gas-phase reaction ReCl(CO)5 → Re(CO)5 + Cl
functional: a collision-limit estimate on r²SCAN-D4//PBE0-D3(BJ)
remark: not checked against measurements
log10 of an upper bound on the high-pressure rate constant in s⁻¹ at 200 °C: -20.8
log10 of an upper bound on the high-pressure rate constant in s⁻¹ at 300 °C: -14.2
log10 of an upper bound on the high-pressure rate constant in s⁻¹ at 400 °C: -9.5

gas-phase reaction RhH(PF3)4 → Rh(PF3)4 + H
functional: a collision-limit estimate on PBE0-D3(BJ)
remark: not checked against measurements
log10 of an upper bound on the high-pressure rate constant in s⁻¹ at 200 °C: -15.7
log10 of an upper bound on the high-pressure rate constant in s⁻¹ at 300 °C: -9.8
log10 of an upper bound on the high-pressure rate constant in s⁻¹ at 400 °C: -5.7

gas-phase reaction B(hmds)3 → B(hmds)2 + hmds, hmds: bis(trimethylsilyl)amido
functional: a collision-limit estimate on ωB97M-V//PBE0-D3(BJ)
remark: not checked against measurements
log10 of an upper bound on the high-pressure rate constant in s⁻¹ at 200 °C: -25.4
log10 of an upper bound on the high-pressure rate constant in s⁻¹ at 300 °C: -16.6
log10 of an upper bound on the high-pressure rate constant in s⁻¹ at 400 °C: -10.4

the gas-phase reaction SiMe3Cl → SiMe3 + Cl
functional: a collision-limit estimate on CCSD(T)//PBE0-D3(BJ)
remark: not checked against measurements
log10 of an upper bound on the high-pressure rate constant in s⁻¹ at 200 °C: -36.5
log10 of an upper bound on the high-pressure rate constant in s⁻¹ at 300 °C: -27.2
log10 of an upper bound on the high-pressure rate constant in s⁻¹ at 400 °C: -20.6

gas-phase reaction Ba(tfac)2 → Ba(tfac) + tfac, tfac: trifluoroacetylacetonato
functional: a collision-limit estimate on PBE0-D3(BJ)
remark: not checked against measurements
log10 of an upper bound on the high-pressure rate constant in s⁻¹ at 200 °C: -32.5
log10 of an upper bound on the high-pressure rate constant in s⁻¹ at 300 °C: -23.2
log10 of an upper bound on the high-pressure rate constant in s⁻¹ at 400 °C: -16.7

gas-phase reaction Zr(NMe2)3(dmae) → Zr(NMe2)3 + dmae, dmae: 2-dimethylaminoethoxo
functional: a collision-limit estimate on ωB97M(2)//PBE0-D3(BJ)
remark: not checked against measurements
log10 of an upper bound on the high-pressure rate constant in s⁻¹ at 200 °C: -36.5
log10 of an upper bound on the high-pressure rate constant in s⁻¹ at 300 °C: -26.5
log10 of an upper bound on the high-pressure rate constant in s⁻¹ at 400 °C: -19.4

gas-phase reaction CH2I2 → CH2I + I
functional: a collision-limit estimate on PBE0-D3(BJ)
remark: not checked against measurements
log10 of an upper bound on the high-pressure rate constant in s⁻¹ at 200 °C: -5.8
log10 of an upper bound on the high-pressure rate constant in s⁻¹ at 300 °C: -1.9
log10 of an upper bound on the high-pressure rate constant in s⁻¹ at 400 °C: 0.9

gas-phase reaction TiMeCl3 → TiCl3 + Me
functional: a collision-limit estimate on r²SCAN-D4//PBE0-D3(BJ)
remark: not checked against measurements
log10 of an upper bound on the high-pressure rate constant in s⁻¹ at 200 °C: -6.9
log10 of an upper bound on the high-pressure rate constant in s⁻¹ at 300 °C: -2.7
log10 of an upper bound on the high-pressure rate constant in s⁻¹ at 400 °C: 0.3

gas-phase reaction ZnH(OiPr) → Zn(OiPr) + H
functional: a collision-limit estimate on ωB97M-V//PBE0-D3(BJ)
remark: not checked against measurements
log10 of an upper bound on the high-pressure rate constant in s⁻¹ at 200 °C: -21.3
log10 of an upper bound on the high-pressure rate constant in s⁻¹ at 300 °C: -14.7
log10 of an upper bound on the high-pressure rate constant in s⁻¹ at 400 °C: -10.0

gas-phase reaction WI3 → WI2 + I
functional: a collision-limit estimate on ωB97M-V//PBE0-D3(BJ)
remark: not checked against measurements
log10 of an upper bound on the high-pressure rate constant in s⁻¹ at 200 °C: -13.6
log10 of an upper bound on the high-pressure rate constant in s⁻¹ at 300 °C: -8.3
log10 of an upper bound on the high-pressure rate constant in s⁻¹ at 400 °C: -4.5

gas-phase reaction SiMe(OMe)3 → Si(OMe)3 + Me
functional: a collision-limit estimate on ωB97M(2)//PBE0-D3(BJ)
remark: not checked against measurements
log10 of an upper bound on the high-pressure rate constant in s⁻¹ at 200 °C: -27.2
log10 of an upper bound on the high-pressure rate constant in s⁻¹ at 300 °C: -19.3
log10 of an upper bound on the high-pressure rate constant in s⁻¹ at 400 °C: -13.7

gas-phase reaction WCl5(thf) → WCl5 + THF, thf: tetrahydrofuran
functional: a collision-limit estimate on ωB97M(2)//PBE0-D3(BJ)
remark: not checked against measurements; spin-orbit coupling is treated only roughly
log10 of an upper bound on the high-pressure rate constant in s⁻¹ at 200 °C: 7.5
log10 of an upper bound on the high-pressure rate constant in s⁻¹ at 300 °C: 9.4
log10 of an upper bound on the high-pressure rate constant in s⁻¹ at 400 °C: 10.8

gas-phase reaction SiCl(OMe)3 → Si(OMe)3 + Cl
functional: a collision-limit estimate on CCSD(T)//PBE0-D3(BJ)
remark: not checked against measurements
log10 of an upper bound on the high-pressure rate constant in s⁻¹ at 200 °C: -37.7
log10 of an upper bound on the high-pressure rate constant in s⁻¹ at 300 °C: -28.1
log10 of an upper bound on the high-pressure rate constant in s⁻¹ at 400 °C: -21.4

the gas-phase reaction CF3Cl → CF3 + Cl
functional: a collision-limit estimate on ωB97M(2)//PBE0-D3(BJ)
remark: not checked against measurements
log10 of an upper bound on the high-pressure rate constant in s⁻¹ at 200 °C: -22.6
log10 of an upper bound on the high-pressure rate constant in s⁻¹ at 300 °C: -15.7
log10 of an upper bound on the high-pressure rate constant in s⁻¹ at 400 °C: -10.8

gas-phase reaction [Ti(NH2)4]2 → 2 Ti(NH2)4
functional: a collision-limit estimate on PBE0-D3(BJ)
remark: not checked against measurements; at the collision or kT/h limit
log10 of an upper bound on the high-pressure rate constant in s⁻¹ at 400 °C: 13.1

gas-phase reaction SiMe3(NEt2) → SiMe2(NEt2) + Me
functional: a collision-limit estimate on r²SCAN-D4//PBE0-D3(BJ)
remark: not checked against measurements
log10 of an upper bound on the high-pressure rate constant in s⁻¹ at 200 °C: -19.6
log10 of an upper bound on the high-pressure rate constant in s⁻¹ at 300 °C: -13.0
log10 of an upper bound on the high-pressure rate constant in s⁻¹ at 400 °C: -8.3